Simulation summary

At the rev-vdW-DF2 level, a sheet of NiPSe3 in R-3 (1 layer) (remark: not the ground state) shows a density of states within about 0.2 eV of the Fermi energy of 0.663 states/eV per atom, a spin polarisation in the vicinity of the Fermi level of 19.00 % and a largest single-site spin moment (m_max) of 0.598 μ_B.

At the r²SCAN level, the AuY5Te4(001) surface in I4/m, No. 87 (slab thickness = 9.1 Å) shows a density of states within about 0.2 eV of the Fermi energy of 0.593 states/eV per atom.

According to GGA-PBEsol, the Zn3PdY3Ge2(10-10) surface in P-62m, No. 189 (slab thickness = 17.8 Å) has a density of states within about 0.2 eV of the Fermi energy of 0.474 states/eV per atom.

According to GGA-PBEsol, the FeSc5(100) surface in C2/m, No. 12 (slab thickness = 15.3 Å) has a density of states within about 0.2 eV of the Fermi energy of 1.345 states/eV per atom.

According to r²SCAN, a (010) surface slab of IrMn2 (thickness ~7 Å, Co replacing the outermost Ir atoms) has a density of states within about 0.2 eV of the Fermi energy of 0.479 states/eV per atom, a spin polarisation in the vicinity of the Fermi level of 1.30 % and a largest single-site spin moment (m_max) of 4.178 μ_B.

According to GAM, the Ag5ZrMg4(101) surface in P4/mmm, No. 123 (slab thickness = 12.4 Å) (remark: doubtful) has a density of states within about 0.2 eV of the Fermi energy of 0.497 states/eV per atom.

At the GGA-PBEsol level, the GaRu3Ti2(101) surface in P4/mmm, No. 123 (slab thickness = 11.5 Å) shows a density of states within about 0.2 eV of the Fermi energy of 0.516 states/eV per atom.

According to r²SCAN, the AlZn3Y4(10-10) surface in R-3m, No. 166 (slab thickness = 5.8 Å) has a density of states within about 0.2 eV of the Fermi energy of 0.870 states/eV per atom.

At the HISS level, the Au4ZrSc5(110) surface in P4/mmm, No. 123 (slab thickness = 7.0 Å) shows a density of states within about 0.2 eV of the Fermi energy of 0.635 states/eV per atom.

According to LDA, Al3CoTi4 in Cm, No. 8 has a density of states within about 0.2 eV of the Fermi energy of 0.986 states/eV per atom.

According to HSE12s, Au2SrGe2 in P4/nmm, No. 129 has a density of states within about 0.2 eV of the Fermi energy of 0.371 states/eV per atom.

At the r²SCAN level, a (100) film of ScNiC2 (about 8 Å thick, with Cu for the outermost Ni) shows a density of states within about 0.2 eV of the Fermi energy of 0.377 states/eV per atom, a spin polarisation in the vicinity of the Fermi level of 7.94 % and a largest single-site spin moment (m_max) of 0.173 μ_B.

At the LDA level, a (100) surface slab of MnMgGe (thickness: approx. 8 Å) shows a density of states within about 0.2 eV of the Fermi energy of 0.656 states/eV per atom, a spin polarisation in the vicinity of the Fermi level of 0.84 % and a largest single-site spin moment (m_max) of 2.531 μ_B.

At the r²SCAN level, a (100) surface slab of NiPdP (thickness: approx. 14 Å, indexing: ordered cell, substitution: Co for outermost Ni) shows a density of states within about 0.2 eV of the Fermi energy of 0.527 states/eV per atom.

According to GGA-PBEsol, a (100) surface slab of Co3Si (thickness ~8 Å, Fe replacing the outermost Co atoms) has a density of states within about 0.2 eV of the Fermi energy of 1.156 states/eV per atom and a spin polarisation in the vicinity of the Fermi level of -48.32 %.

According to LDA, the (100) surface of Ti6CN3 in P21/m (8.0 Å film) has a density of states within about 0.2 eV of the Fermi energy of 0.517 states/eV per atom.

At the GGA-PBEsol level, TiCuSb in I4/mmm shows a density of states within about 0.2 eV of the Fermi energy of 0.551 states/eV per atom.

According to HSE, Ba2MgAu in R3m has a density of states within about 0.2 eV of the Fermi energy of 0.738 states/eV per atom and an avg. Fermi velocity v_F of 4.401 10⁵ m/s.

At the r2SCAN+rVV10 level, the CoHfSi3(100) surface in Cmmm, No. 65 (slab thickness = 5.7 Å) shows a density of states within about 0.2 eV of the Fermi energy of 0.629 states/eV per atom.

According to MS0, the (11-20) surface of PtNi2Si3 in R3m (5.6 Å film) has a density of states within about 0.2 eV of the Fermi energy of 0.401 states/eV per atom.

At the GGA-PBEsol level, the PtRh2(100) surface in I4/mmm, No. 139 (slab thickness = 8.1 Å) shows a density of states within about 0.2 eV of the Fermi energy of 1.826 states/eV per atom.

According to r²SCAN, MnNb8 in I4/mmm, No. 139 has a density of states within about 0.2 eV of the Fermi energy of 1.138 states/eV per atom.

At the r²SCAN level, the AgYLaMg(110) surface in P4mm, No. 99 (slab thickness = 7.9 Å) shows a density of states within about 0.2 eV of the Fermi energy of 1.067 states/eV per atom.

At the r²SCAN level, the ordered Ba0.5Sr0.25Ca0.25(11-20) surface in R3m, No. 160 (slab thickness = 8.3 Å) (remark: doubtful: the cells may differ in a second way, such as a distortion that only some of them made, so their differences needn't come from the stated change) shows a density of states within about 0.2 eV of the Fermi energy of 1.467 states/eV per atom.